Relaxed structures from a DFT study of the reaction N-Zr(NH2)(NMe2)2* + NH3 → N-Zr(NH2)2(NMe2)* + HNMe2 (co-reactant's ligand exchange; following N-H* + Zr(NMe2)4 → N-Zr(NMe2)3* + HNMe2 and then N-Zr(NMe2)3* + NH3 → N-Zr(NH2)(NMe2)2* + HNMe2; the grafted Zr is bonded to one NH and one NH2 of the surface) on β-Si3N4(0001) with 6.0 NH2 and 6.0 NH per nm²

They can include metastable forms, forms that only their symmetry keeps from distorting, and reference structures, such as a clean host or a free molecule. Many lattices were held, and may come from another functional. Learned potentials proposed many of the starting structures, and made any amorphous part.

A slab (4 C, 58 H, 72 N, 45 Si and 1 Zr atoms), relaxed in r2SCAN+rVV10 with the first 60 atoms held:
180
Lattice="13.1581 0 0 -6.5791 11.3953 0 0 0 27.5" pbc="T T F"
H 10.907 0.976 6
H 6.859 1.361 6
H 1.971 1.461 6
H 4.328 4.775 6
H 0.28 5.159 6
H 8.55 5.26 6
H -2.251 8.573 6
H 6.859 8.958 6
H 1.971 9.058 6
H 4.546 1.866 6.36
H -0.657 2.727 6.36
H 9.268 3.005 6.359
H -2.033 5.664 6.36
H 5.922 6.525 6.36
H 2.69 6.803 6.359
H 4.546 9.463 6.36
H -0.657 10.323 6.36
H -3.89 10.602 6.359
N 8.772 0 7.197
Si 10.487 0.212 7.197
Si 7.731 1.378 7.197
Si 1.52 2.207 7.197
N -0.203 2.392 7.197
N 4.609 2.426 7.197
N 8.752 2.779 7.197
N 2.193 3.798 7.197
Si 3.908 4.011 7.197
Si 1.152 5.177 7.197
Si 8.099 6.006 7.197
N -1.97 6.225 7.197
N 6.376 6.19 7.197
N 2.173 6.577 7.197
N -4.386 7.597 7.197
Si -2.672 7.809 7.197
Si 7.731 8.975 7.197
Si 1.52 9.804 7.197
N -0.203 9.989 7.197
N 4.609 10.023 7.197
N -4.406 10.375 7.197
N 4.386 0 8.649
N 10.985 1.02 8.649
N 1.97 1.372 8.649
N 6.782 1.406 8.649
Si 5.059 1.591 8.649
Si -1.152 2.42 8.649
Si 9.251 3.586 8.649
N -2.193 3.798 8.649
N 4.406 4.818 8.649
N 0.203 5.205 8.649
N 8.549 5.171 8.649
Si -1.52 5.39 8.649
Si 5.427 6.218 8.649
Si 2.672 7.384 8.649
N 4.386 7.597 8.649
N -2.173 8.617 8.649
N 1.97 8.969 8.649
N 6.782 9.003 8.649
Si 5.059 9.188 8.649
Si -1.152 10.017 8.649
Si -3.908 11.183 8.649
Si 10.492 0.198 10.1
Si 7.741 1.388 10.099
Si 1.508 2.213 10.092
N -0.217 2.386 10.092
N 4.612 2.414 10.097
N 8.757 2.794 10.095
N 2.191 3.801 10.133
Si 3.911 4.005 10.101
Si 1.157 5.194 10.107
Si 8.085 6.009 10.101
N -1.96 6.21 10.098
N 6.36 6.192 10.094
N 2.181 6.593 10.097
N -4.387 7.599 10.129
Si -2.665 7.795 10.102
Si 7.737 8.988 10.104
Si 1.508 9.804 10.101
N -0.217 9.987 10.093
N 4.619 10.011 10.095
N -4.399 10.391 10.097
N 2.193 11.394 10.123
N 1.975 1.384 11.541
Si 5.076 1.58 11.547
Si -1.168 2.4 11.547
N 4.398 4.815 11.548
N 10.98 1.003 11.552
N 6.795 1.405 11.552
Si 9.246 3.608 11.555
N 0.22 5.213 11.561
N 8.538 5.183 11.554
Si -1.497 5.385 11.563
Si 5.416 6.214 11.555
Si 2.665 7.401 11.562
N -2.17 8.599 11.556
N 1.952 8.975 11.555
N 6.798 9.027 11.561
Si 5.076 9.191 11.562
Si -1.161 9.998 11.552
Si -3.906 11.196 11.557
N -2.189 11.388 11.644
N -2.191 3.796 11.653
N 4.386 7.604 11.653
N -0.152 2.382 12.922
N 4.574 2.463 12.918
N 8.736 2.739 12.936
N 6.43 6.227 12.93
N -2.005 6.253 12.945
N 2.159 6.536 12.945
N -0.158 10.006 12.936
N 4.569 10.063 12.944
Si 10.474 0.238 13.026
Si 7.728 1.364 13.008
Si 1.543 2.232 12.973
Si 3.923 4.041 13.024
Si 8.125 6.02 13.016
Si -2.672 7.824 13.023
Si 7.726 8.974 13.026
Si 1.538 9.801 13.019
N -4.413 10.352 12.956
Si 1.124 5.178 13.055
N 2.209 3.809 13.196
N -4.38 7.612 13.178
N 2.185 11.393 13.166
H 9.501 2.676 13.612
H -0.521 3.036 13.613
H -2.421 5.623 13.633
H 2.9 6.508 13.647
H 6.086 6.898 13.618
H 4.153 9.429 13.627
H -3.657 10.295 13.64
H -0.544 10.62 13.649
H 4.76 1.95 13.771
N 10.834 1.154 14.431
N 4.38 4.901 14.427
N 8.7 5.196 14.42
N -2.233 8.727 14.435
N 6.725 8.894 14.43
N 2.099 8.987 14.431
N 6.744 1.354 14.45
N 0.263 4.988 14.505
H 5.352 5.152 14.54
N 1.888 1.546 14.555
H 8.413 4.239 14.569
H 1.783 8.045 14.616
H -1.242 8.852 14.594
H 6.043 9.627 14.571
H 1.456 0.634 14.687
H 2.884 1.423 14.716
H 11.752 1.444 14.746
H -0.531 5.596 14.654
H 6.426 2.262 14.77
H 7.191 0.878 15.224
H 10.244 0.953 15.228
H 3.956 4.528 15.278
H 8.686 5.733 15.276
H -2.682 8.384 15.277
H 7.201 8.65 15.288
H 2.138 9.545 15.273
Zr 1.079 3.618 15.933
H 0.011 1.056 16.441
H -0.483 6.524 16.41
N -0.167 2.049 16.526
H 4.835 2.6 16.741
H 3.375 1.583 16.771
N 2.989 3.656 16.857
H -0.926 2.183 17.183
C 3.813 2.508 17.16
H 4.526 5.069 17.286
N 0.25 4.824 17.406
H 2.866 5.696 17.353
C -0.522 6.043 17.389
C 3.486 4.822 17.566
H -1.583 5.867 17.646
H -0.139 6.766 18.13
H 3.934 2.371 18.248
H 3.481 4.66 18.657
H 0.949 3.408 18.802
C 0.321 4.303 18.757
H -0.677 4.027 19.144
H 0.741 5.046 19.455

A slab (4 C, 58 H, 72 N, 45 Si and 1 Zr atoms), relaxed in r2SCAN+rVV10 with the first 60 atoms held:
180
Lattice="13.1581 0 0 -6.5791 11.3953 0 0 0 27.5" pbc="T T F"
H 10.907 0.976 6
H 6.859 1.361 6
H 1.971 1.461 6
H 4.328 4.775 6
H 0.28 5.159 6
H 8.55 5.26 6
H -2.251 8.573 6
H 6.859 8.958 6
H 1.971 9.058 6
H 4.546 1.866 6.36
H -0.657 2.727 6.36
H 9.268 3.005 6.359
H -2.033 5.664 6.36
H 5.922 6.525 6.36
H 2.69 6.803 6.359
H 4.546 9.463 6.36
H -0.657 10.323 6.36
H -3.89 10.602 6.359
N 8.772 0 7.197
Si 10.487 0.212 7.197
Si 7.731 1.378 7.197
Si 1.52 2.207 7.197
N -0.203 2.392 7.197
N 4.609 2.426 7.197
N 8.752 2.779 7.197
N 2.193 3.798 7.197
Si 3.908 4.011 7.197
Si 1.152 5.177 7.197
Si 8.099 6.006 7.197
N -1.97 6.225 7.197
N 6.376 6.19 7.197
N 2.173 6.577 7.197
N -4.386 7.597 7.197
Si -2.672 7.809 7.197
Si 7.731 8.975 7.197
Si 1.52 9.804 7.197
N -0.203 9.989 7.197
N 4.609 10.023 7.197
N -4.406 10.375 7.197
N 4.386 0 8.649
N 10.985 1.02 8.649
N 1.97 1.372 8.649
N 6.782 1.406 8.649
Si 5.059 1.591 8.649
Si -1.152 2.42 8.649
Si 9.251 3.586 8.649
N -2.193 3.798 8.649
N 4.406 4.818 8.649
N 0.203 5.205 8.649
N 8.549 5.171 8.649
Si -1.52 5.39 8.649
Si 5.427 6.218 8.649
Si 2.672 7.384 8.649
N 4.386 7.597 8.649
N -2.173 8.617 8.649
N 1.97 8.969 8.649
N 6.782 9.003 8.649
Si 5.059 9.188 8.649
Si -1.152 10.017 8.649
Si -3.908 11.183 8.649
Si 10.492 0.199 10.101
Si 7.741 1.388 10.099
Si 1.507 2.213 10.091
N -0.217 2.386 10.092
N 4.612 2.414 10.097
N 8.757 2.794 10.095
N 2.191 3.801 10.134
Si 3.911 4.004 10.1
Si 1.157 5.194 10.107
Si 8.085 6.009 10.101
N -1.96 6.209 10.098
N 6.36 6.192 10.093
N 2.181 6.593 10.096
N -4.387 7.599 10.129
Si -2.665 7.794 10.102
Si 7.737 8.988 10.104
Si 1.508 9.804 10.101
N -0.217 9.986 10.093
N 4.619 10.011 10.095
N -4.399 10.391 10.097
N 2.193 11.394 10.124
N 1.976 1.384 11.54
Si 5.077 1.579 11.546
Si -1.168 2.401 11.548
N 4.398 4.815 11.547
N 10.98 1.003 11.553
N 6.795 1.404 11.552
Si 9.246 3.608 11.555
N 0.22 5.213 11.561
N 8.538 5.183 11.555
Si -1.497 5.385 11.564
Si 5.415 6.215 11.554
Si 2.665 7.401 11.562
N -2.17 8.598 11.556
N 1.952 8.975 11.555
N 6.798 9.028 11.561
Si 5.076 9.192 11.562
Si -1.161 9.998 11.552
Si -3.906 11.196 11.557
N -2.189 11.387 11.644
N -2.191 3.796 11.653
N 4.385 7.604 11.652
N -0.152 2.383 12.922
N 4.572 2.46 12.917
N 8.737 2.738 12.937
N 6.429 6.232 12.928
N -2.007 6.252 12.946
N 2.161 6.534 12.944
N -0.158 10.007 12.936
N 4.568 10.063 12.944
Si 10.475 0.238 13.028
Si 7.729 1.364 13.009
Si 1.542 2.231 12.972
Si 3.925 4.04 13.022
Si 8.123 6.021 13.017
Si -2.673 7.824 13.023
Si 7.726 8.975 13.026
Si 1.538 9.801 13.021
N -4.413 10.353 12.956
Si 1.125 5.178 13.054
N 2.211 3.808 13.2
N -4.381 7.613 13.179
N 2.185 11.392 13.17
H 9.501 2.676 13.613
H -0.515 3.04 13.614
H -2.42 5.624 13.637
H 2.901 6.507 13.647
H 6.086 6.907 13.613
H 4.153 9.428 13.627
H -3.657 10.295 13.64
H -0.544 10.621 13.649
H 4.764 1.951 13.771
N 10.838 1.153 14.433
N 6.743 1.356 14.45
N 4.39 4.898 14.423
N 8.686 5.196 14.426
N -2.236 8.729 14.435
N 6.725 8.895 14.43
N 2.096 8.982 14.431
N 0.27 4.981 14.504
H 5.363 5.154 14.521
N 1.887 1.542 14.552
H 8.402 4.235 14.561
H 1.778 8.04 14.609
H -1.245 8.855 14.594
H 6.042 9.627 14.572
H 1.446 0.635 14.687
H 2.882 1.409 14.711
H 11.755 1.455 14.737
H -0.525 5.585 14.669
H 6.429 2.265 14.77
H 7.191 0.88 15.225
H 10.254 0.954 15.233
H 3.991 4.498 15.275
H 8.632 5.725 15.286
H -2.684 8.385 15.276
H 7.2 8.65 15.288
H 2.129 9.534 15.278
Zr 1.13 3.623 15.922
H -0.288 6.591 16.378
H -0.006 1.103 16.465
N -0.156 2.102 16.541
H 4.84 2.444 16.729
H 3.335 1.498 16.765
N 3.047 3.59 16.842
C 3.815 2.403 17.148
H -0.902 2.262 17.208
H 4.664 4.905 17.284
H 3.047 5.64 17.318
N 0.383 4.881 17.397
C -0.338 6.131 17.366
C 3.605 4.729 17.549
H -1.404 6.004 17.634
H 0.082 6.85 18.091
H 3.931 2.266 18.237
H 3.574 4.578 18.642
H 1.069 3.477 18.809
C 0.459 4.383 18.757
H -0.54 4.134 19.16
H 0.901 5.13 19.437

A slab (4 C, 58 H, 72 N, 45 Si and 1 Zr atoms), relaxed in r2SCAN+rVV10 with the first 60 atoms held:
180
Lattice="13.1581 0 0 -6.5791 11.3953 0 0 0 27.5" pbc="T T F"
H 10.907 0.976 6
H 6.859 1.361 6
H 1.971 1.461 6
H 4.328 4.775 6
H 0.28 5.159 6
H 8.55 5.26 6
H -2.251 8.573 6
H 6.859 8.958 6
H 1.971 9.058 6
H 4.546 1.866 6.36
H -0.657 2.727 6.36
H 9.268 3.005 6.359
H -2.033 5.664 6.36
H 5.922 6.525 6.36
H 2.69 6.803 6.359
H 4.546 9.463 6.36
H -0.657 10.323 6.36
H -3.89 10.602 6.359
N 8.772 0 7.197
Si 10.487 0.212 7.197
Si 7.731 1.378 7.197
Si 1.52 2.207 7.197
N -0.203 2.392 7.197
N 4.609 2.426 7.197
N 8.752 2.779 7.197
N 2.193 3.798 7.197
Si 3.908 4.011 7.197
Si 1.152 5.177 7.197
Si 8.099 6.006 7.197
N -1.97 6.225 7.197
N 6.376 6.19 7.197
N 2.173 6.577 7.197
N -4.386 7.597 7.197
Si -2.672 7.809 7.197
Si 7.731 8.975 7.197
Si 1.52 9.804 7.197
N -0.203 9.989 7.197
N 4.609 10.023 7.197
N -4.406 10.375 7.197
N 4.386 0 8.649
N 10.985 1.02 8.649
N 1.97 1.372 8.649
N 6.782 1.406 8.649
Si 5.059 1.591 8.649
Si -1.152 2.42 8.649
Si 9.251 3.586 8.649
N -2.193 3.798 8.649
N 4.406 4.818 8.649
N 0.203 5.205 8.649
N 8.549 5.171 8.649
Si -1.52 5.39 8.649
Si 5.427 6.218 8.649
Si 2.672 7.384 8.649
N 4.386 7.597 8.649
N -2.173 8.617 8.649
N 1.97 8.969 8.649
N 6.782 9.003 8.649
Si 5.059 9.188 8.649
Si -1.152 10.017 8.649
Si -3.908 11.183 8.649
Si 10.492 0.198 10.099
Si 7.741 1.388 10.1
Si 1.507 2.212 10.094
N -0.218 2.388 10.09
N 4.614 2.413 10.098
N 8.757 2.794 10.096
N 2.193 3.799 10.132
Si 3.912 4.003 10.102
Si 1.158 5.192 10.107
Si 8.085 6.01 10.101
N -1.958 6.212 10.098
N 6.361 6.192 10.092
N 2.181 6.592 10.096
N -4.386 7.599 10.13
Si -2.664 7.796 10.103
Si 7.738 8.989 10.104
Si 1.507 9.803 10.102
N -0.218 9.988 10.094
N 4.619 10.01 10.095
N -4.398 10.391 10.097
N 2.193 11.394 10.126
N 1.962 1.379 11.548
Si -1.175 2.41 11.54
N 10.982 1.005 11.55
N 6.797 1.407 11.554
Si 5.079 1.581 11.55
Si 9.244 3.61 11.555
N -2.195 3.803 11.646
N 4.406 4.809 11.55
N 0.223 5.21 11.561
N 8.535 5.183 11.555
Si -1.494 5.39 11.564
Si 5.417 6.212 11.554
Si 2.665 7.399 11.562
N 4.385 7.601 11.648
N -2.17 8.601 11.556
N 1.952 8.975 11.557
N 6.798 9.027 11.56
Si 5.076 9.187 11.558
Si -1.161 10.001 11.553
Si -3.908 11.197 11.559
N -2.19 11.391 11.648
N -0.169 2.414 12.916
N 4.575 2.462 12.923
N 8.744 2.736 12.936
N 6.433 6.24 12.926
N -1.995 6.259 12.946
N 2.166 6.529 12.944
N -0.156 10.014 12.936
N 4.563 10.055 12.938
Si 10.477 0.232 13.018
Si 7.73 1.366 13.013
Si 1.522 2.229 12.979
Si 3.92 4.04 13.026
Si 8.126 6.022 13.017
Si -2.67 7.826 13.025
Si 7.727 8.974 13.025
Si 1.538 9.803 13.022
N -4.413 10.35 12.955
Si 1.132 5.17 13.053
N 8.768 0 13.18
N 2.212 3.794 13.187
N -4.377 7.613 13.18
H 9.504 2.685 13.618
H -0.514 3.097 13.592
H 2.915 6.488 13.636
H 6.095 6.923 13.605
H 4.145 9.422 13.621
H -3.66 10.298 13.644
H -0.533 10.641 13.644
H -2.369 5.631 13.657
H 4.642 1.904 13.764
N 10.882 1.137 14.425
N 4.375 4.928 14.419
N 8.686 5.193 14.426
N -2.235 8.733 14.435
N 6.723 8.894 14.429
N 2.094 8.978 14.43
N 6.741 1.352 14.451
N 0.299 4.981 14.518
H 5.347 5.203 14.477
H 11.829 1.416 14.642
N 1.755 1.517 14.567
H 8.384 4.238 14.562
H 1.778 8.03 14.584
H -1.245 8.866 14.597
H 6.041 9.628 14.566
H 1.24 0.644 14.668
H 6.363 2.252 14.724
H 2.714 1.315 14.831
H -0.388 5.682 14.77
H 7.231 0.95 15.243
H 10.383 0.857 15.258
H 4.049 4.486 15.284
H 8.614 5.729 15.282
H -2.689 8.396 15.276
H 7.206 8.669 15.288
H 2.081 9.516 15.286
Zr 1.171 3.652 15.969
H 2.283 6.306 16.179
H 3.788 2.399 16.291
H 10.693 2.579 16.631
N 3.15 3.134 16.574
H -1.666 4.156 16.625
N -0.347 2.53 16.798
H 12.193 0.509 16.997
C -1.629 3.153 17.062
H 0.768 0.814 17.246
C 1.902 6.286 17.208
H 1.281 7.19 17.348
C -0.233 1.227 17.409
H 3.539 3.563 17.407
N 1.153 5.076 17.462
H 2.775 6.385 17.879
H -1.82 3.25 18.144
H -0.404 1.269 18.498
C 0.731 4.992 18.837
H 0.206 4.051 19.017
H 0.054 5.821 19.11
H 1.586 5.041 19.535

A slab (4 C, 58 H, 72 N, 45 Si and 1 Zr atoms), relaxed in r2SCAN+rVV10 with the first 60 atoms held:
180
Lattice="13.1581 0 0 -6.5791 11.3953 0 0 0 27.5" pbc="T T F"
H 10.907 0.976 6
H 6.859 1.361 6
H 1.971 1.461 6
H 4.328 4.775 6
H 0.28 5.159 6
H 8.55 5.26 6
H -2.251 8.573 6
H 6.859 8.958 6
H 1.971 9.058 6
H 4.546 1.866 6.36
H -0.657 2.727 6.36
H 9.268 3.005 6.359
H -2.033 5.664 6.36
H 5.922 6.525 6.36
H 2.69 6.803 6.359
H 4.546 9.463 6.36
H -0.657 10.323 6.36
H -3.89 10.602 6.359
N 8.772 0 7.197
Si 10.487 0.212 7.197
Si 7.731 1.378 7.197
Si 1.52 2.207 7.197
N -0.203 2.392 7.197
N 4.609 2.426 7.197
N 8.752 2.779 7.197
N 2.193 3.798 7.197
Si 3.908 4.011 7.197
Si 1.152 5.177 7.197
Si 8.099 6.006 7.197
N -1.97 6.225 7.197
N 6.376 6.19 7.197
N 2.173 6.577 7.197
N -4.386 7.597 7.197
Si -2.672 7.809 7.197
Si 7.731 8.975 7.197
Si 1.52 9.804 7.197
N -0.203 9.989 7.197
N 4.609 10.023 7.197
N -4.406 10.375 7.197
N 4.386 0 8.649
N 10.985 1.02 8.649
N 1.97 1.372 8.649
N 6.782 1.406 8.649
Si 5.059 1.591 8.649
Si -1.152 2.42 8.649
Si 9.251 3.586 8.649
N -2.193 3.798 8.649
N 4.406 4.818 8.649
N 0.203 5.205 8.649
N 8.549 5.171 8.649
Si -1.52 5.39 8.649
Si 5.427 6.218 8.649
Si 2.672 7.384 8.649
N 4.386 7.597 8.649
N -2.173 8.617 8.649
N 1.97 8.969 8.649
N 6.782 9.003 8.649
Si 5.059 9.188 8.649
Si -1.152 10.017 8.649
Si -3.908 11.183 8.649
Si 10.492 0.198 10.099
Si 7.741 1.388 10.1
Si 1.506 2.212 10.093
N -0.218 2.388 10.09
N 4.614 2.413 10.098
N 8.758 2.794 10.095
N 2.193 3.799 10.134
Si 3.913 4.003 10.102
Si 1.158 5.192 10.107
Si 8.085 6.01 10.101
N -1.958 6.212 10.098
N 6.36 6.191 10.093
N 2.181 6.592 10.095
N -4.386 7.599 10.13
Si -2.664 7.796 10.103
Si 7.738 8.988 10.103
Si 1.507 9.803 10.102
N -0.218 9.988 10.094
N 4.619 10.01 10.095
N -4.398 10.391 10.097
N 2.193 11.394 10.126
N 1.963 1.379 11.546
Si 5.078 1.581 11.55
Si -1.176 2.41 11.541
N 10.982 1.004 11.55
N 6.797 1.408 11.554
Si 9.244 3.61 11.554
N -2.195 3.803 11.646
N 4.404 4.808 11.552
N 0.223 5.21 11.561
N 8.535 5.183 11.555
Si -1.494 5.39 11.564
Si 5.417 6.211 11.554
Si 2.666 7.399 11.56
N 4.386 7.601 11.649
N -2.17 8.601 11.556
N 1.952 8.974 11.556
N 6.798 9.026 11.559
Si 5.077 9.187 11.558
Si -1.161 10.001 11.553
Si -3.908 11.196 11.557
N -2.19 11.391 11.647
N -0.168 2.414 12.916
N 4.571 2.461 12.923
N 8.744 2.736 12.936
N 6.434 6.24 12.926
N -1.994 6.261 12.945
N 2.168 6.528 12.942
N -0.156 10.013 12.936
N 4.564 10.056 12.938
Si 10.477 0.233 13.019
Si 7.729 1.366 13.012
Si 1.522 2.225 12.978
Si 3.919 4.04 13.03
Si 8.127 6.022 13.017
Si -2.671 7.827 13.024
Si 7.727 8.973 13.025
Si 1.538 9.803 13.021
N -4.412 10.348 12.953
Si 1.13 5.173 13.054
N 8.768 0 13.178
N 2.208 3.793 13.2
N -4.378 7.612 13.18
H 9.504 2.683 13.617
H -0.516 3.097 13.592
H 2.916 6.489 13.636
H 6.095 6.923 13.606
H 4.148 9.423 13.623
H -3.661 10.297 13.642
H -0.533 10.64 13.643
H -2.363 5.633 13.659
H 4.634 1.902 13.764
N 10.879 1.139 14.424
N 4.377 4.927 14.421
N 8.684 5.192 14.426
N -2.237 8.736 14.434
N 6.724 8.895 14.428
N 2.094 8.977 14.429
N 6.741 1.351 14.45
N 0.298 4.991 14.519
H 5.349 5.203 14.475
H 11.823 1.424 14.648
N 1.754 1.502 14.56
H 8.385 4.236 14.561
H 1.778 8.029 14.581
H -1.247 8.87 14.595
H 6.043 9.629 14.57
H 1.22 0.642 14.659
H 6.358 2.25 14.721
H 2.708 1.278 14.821
H -0.385 5.694 14.775
H 7.231 0.953 15.243
H 10.375 0.866 15.257
H 4.057 4.478 15.285
H 8.619 5.725 15.283
H -2.691 8.403 15.276
H 7.203 8.66 15.287
H 2.081 9.514 15.286
Zr 1.185 3.638 15.942
H 2.267 6.315 16.181
H 3.803 2.376 16.27
N 3.162 3.109 16.555
H -1.641 4.154 16.593
H 10.7 2.587 16.656
N -0.337 2.515 16.764
H 12.163 0.509 16.988
C -1.603 3.16 17.051
H 0.751 0.775 17.191
C 1.971 6.232 17.233
C -0.235 1.212 17.377
H 3.555 3.539 17.385
N 1.194 5.035 17.461
H 1.404 7.145 17.493
H 2.9 6.247 17.832
H -1.762 3.282 18.136
H -0.377 1.26 18.47
C 0.862 4.878 18.854
H 0.296 3.957 19.011
H 0.259 5.723 19.229
H 1.765 4.829 19.489

A slab (4 C, 61 H, 73 N, 45 Si and 1 Zr atoms), relaxed in r2SCAN+rVV10 with the first 60 atoms held:
184
Lattice="13.1581 0 0 -6.5791 11.3953 0 0 0 27.5" pbc="T T F"
H 10.907 0.976 6
H 6.859 1.361 6
H 1.971 1.461 6
H 4.328 4.775 6
H 0.28 5.159 6
H 8.55 5.26 6
H -2.251 8.573 6
H 6.859 8.958 6
H 1.971 9.058 6
H 4.546 1.866 6.36
H -0.657 2.727 6.36
H 9.268 3.005 6.359
H -2.033 5.664 6.36
H 5.922 6.525 6.36
H 2.69 6.803 6.359
H 4.546 9.463 6.36
H -0.657 10.323 6.36
H -3.89 10.602 6.359
N 8.772 0 7.197
Si 10.487 0.212 7.197
Si 7.731 1.378 7.197
Si 1.52 2.207 7.197
N -0.203 2.392 7.197
N 4.609 2.426 7.197
N 8.752 2.779 7.197
N 2.193 3.798 7.197
Si 3.908 4.011 7.197
Si 1.152 5.177 7.197
Si 8.099 6.006 7.197
N -1.97 6.225 7.197
N 6.376 6.19 7.197
N 2.173 6.577 7.197
N -4.386 7.597 7.197
Si -2.672 7.809 7.197
Si 7.731 8.975 7.197
Si 1.52 9.804 7.197
N -0.203 9.989 7.197
N 4.609 10.023 7.197
N -4.406 10.375 7.197
N 4.386 0 8.649
N 10.985 1.02 8.649
N 1.97 1.372 8.649
N 6.782 1.406 8.649
Si 5.059 1.591 8.649
Si -1.152 2.42 8.649
Si 9.251 3.586 8.649
N -2.193 3.798 8.649
N 4.406 4.818 8.649
N 0.203 5.205 8.649
N 8.549 5.171 8.649
Si -1.52 5.39 8.649
Si 5.427 6.218 8.649
Si 2.672 7.384 8.649
N 4.386 7.597 8.649
N -2.173 8.617 8.649
N 1.97 8.969 8.649
N 6.782 9.003 8.649
Si 5.059 9.188 8.649
Si -1.152 10.017 8.649
Si -3.908 11.183 8.649
N 8.774 -0.001 10.129
Si 10.494 0.2 10.1
Si 7.741 1.388 10.099
Si 1.505 2.208 10.102
N -0.22 2.389 10.095
N 4.615 2.414 10.094
N 8.759 2.792 10.095
N 2.19 3.797 10.128
Si 3.909 4.002 10.103
Si 1.157 5.189 10.106
Si 8.083 6.007 10.101
N -1.963 6.211 10.094
N 6.359 6.19 10.095
N 2.181 6.59 10.093
N -4.387 7.597 10.133
Si -2.666 7.796 10.101
Si 7.738 8.989 10.103
Si 1.506 9.804 10.101
N -0.219 9.989 10.095
N 4.62 10.012 10.094
N -4.397 10.391 10.097
Si 5.079 1.586 11.547
N 10.989 1.003 11.556
N 1.946 1.375 11.56
N 6.798 1.41 11.552
Si -1.164 2.409 11.554
Si 9.245 3.603 11.554
N -2.194 3.798 11.648
N 4.405 4.802 11.555
N 0.218 5.22 11.559
N 8.527 5.174 11.556
Si -1.498 5.384 11.554
Si 5.411 6.204 11.555
Si 2.669 7.399 11.554
N 4.388 7.599 11.64
N -2.171 8.598 11.557
N 1.953 8.974 11.552
N 6.796 9.025 11.559
Si 5.075 9.183 11.554
Si -1.164 10.003 11.555
Si -3.912 11.2 11.559
N 4.387 0 11.652
N -0.161 2.424 12.94
N 4.581 2.47 12.92
N 8.754 2.72 12.935
N -2.038 6.242 12.932
N 6.414 6.214 12.938
N 2.179 6.529 12.929
N -0.16 10.008 12.938
N 4.555 10.044 12.936
N -4.391 10.316 12.948
Si 10.466 0.22 13.009
Si 7.724 1.359 13.013
Si 1.537 2.229 13.019
Si 3.898 4.039 13.03
Si 1.141 5.176 13.044
Si 8.106 6.008 13.016
Si -2.687 7.819 13.017
Si 7.72 8.959 13.022
Si 1.534 9.792 13.02
N 2.195 3.804 13.17
N 8.766 7.596 13.184
N 2.186 11.389 13.179
H 9.504 2.686 13.626
H -0.497 3.118 13.61
H -2.482 5.608 13.598
H 2.901 6.534 13.649
H 6.064 6.876 13.631
H 4.124 9.406 13.608
H -3.607 10.216 13.597
H -0.513 10.66 13.636
H 4.421 1.843 13.698
H -0.545 5.905 14.334
H 1.848 0.385 14.43
N 10.943 1.105 14.43
N 6.731 1.321 14.437
N 8.667 5.169 14.42
N -2.237 8.712 14.43
N 6.714 8.893 14.425
N 2.104 8.987 14.43
H 11.949 1.219 14.492
N 1.897 1.398 14.504
H 8.343 4.22 14.548
N 4.325 4.886 14.458
N 0.187 5.199 14.461
H 6.034 9.631 14.546
H 6.215 2.166 14.645
H 5.293 5.106 14.637
H -1.248 8.882 14.564
H 1.768 8.064 14.679
H 2.752 1.669 14.974
H 2.129 9.58 15.249
H 10.585 0.671 15.274
H 7.238 1.013 15.259
H 3.812 4.613 15.297
H 8.593 5.702 15.278
H -2.655 8.356 15.281
H 7.205 8.693 15.286
H 0.606 2.177 15.77
H -0.946 2.684 16.045
H -2.261 4.955 16.013
N 0.008 2.75 16.393
Zr 0.707 5.076 16.487
H 3.614 6.436 16.682
H 3.281 8.163 16.722
N 1.594 6.915 17.041
H 2.595 3.086 17.112
N 2.479 4.093 17.09
C -2.302 5.109 17.098
H 1.03 8.964 17.055
C 3.008 7.197 17.179
H 0.019 2.326 17.316
H -2.976 5.966 17.283
H 10.363 4.22 17.536
H -0.247 7.819 17.51
N -0.986 5.334 17.646
C 0.826 8.016 17.586
H 3.162 4.494 17.722
H 3.315 7.252 18.24
H 1.064 8.199 18.65
C -1.011 5.555 19.072
H -1.63 6.43 19.337
H 0 5.742 19.447
H -1.425 4.693 19.623
